First-principles data

| Crystal | System | Functional | Remark | Result |
|---|---|---|---|---|
| a-InGaO (In:Ga = 1:5) | Ga atom (bonded to 4 O; to 5 O without the defect; 3.68 Å from the defect) at an O vacancy (charge +2; the missing O was bonded to 1 In and 2 Ga; nearest metals Ga at 2.1 Å, Ga at 2.3 Å, In at 2.4 Å, Ga at 3.1 Å and Ga at 3.2 Å) | HSE06 on r²SCAN geometries | such values missed their lab check; a learned potential made the glass; includes a lasting rearrangement of the glass | quadrupole interaction constant C_Q of the ⁷¹Ga nucleus 20.1 MHz |
| a-GaZnO (Ga:Zn = 5:1) | Ga atom (bonded to 4 O; 3.60 Å from the defect) at an O vacancy holding two H (charge +2; as one H on metal and a hydroxyl; the missing O was bonded to 3 Ga; nearest metals Ga at 1.9 Å, Ga at 2.0 Å, Ga at 2.1 Å, Zn at 3.0 Å and Ga at 3.1 Å) | r2SCAN | such values missed their lab check; a learned potential made the glass | quadrupole interaction constant C_Q of the ⁷¹Ga nucleus 14.7 MHz; EFG asymmetry parameter η 0.69 |